Calculated properties

crystal  system  functional  remark  result
α-cristobalite SiO2(101) with 4.9 single silanols per nm²  etch step (*CH2)(*O)2SiF + HF(g) + H2O(g) → (*O)2SiF2 + *CH3 + H2O(g) (HF breaking the Si-C back bond, with H2O as the proton's relay; CH2 in place of one of the site's O neighbours), 1.63 nm² cell  rev-vdW-DF2//r2SCAN+rVV10  not checked against measurements  total adsorption energy of both molecules before reaction, negative if bound -1.24 eV; net reaction energy including product desorption, relative to the separated reactants -0.29 eV; minimum ΔE_rxn over the sites sampled (separated reactants → separated products) -0.37 eV; reaction energy to the adsorbed products, referenced to the separated reactants, excluding desorption -0.81 eV; energy to desorb the gaseous product 0.52 eV
dimer-reconstructed Si(100)-(2×1) surface with each dimer atom capped by one H  etch step (*Si)2Si(OH)2 + H2O(g) + H2O(g) → (*Si)Si(OH)3 + *SiH + H2O(g) (H2O breaking the Si-Si back bond, with a second H2O as the proton's relay; once the site has reacted with 1 H2O), 1.18 nm² supercell  HSE06-D3(BJ)//r2SCAN+rVV10  not checked against measurements  total adsorption energy of both molecules before reaction, negative if bound -1.01 eV; net reaction energy including product desorption, relative to the separated reactants -0.73 eV; reaction energy to the adsorbed products, referenced to the separated reactants, excluding desorption -0.96 eV; energy to desorb the gaseous product 0.23 eV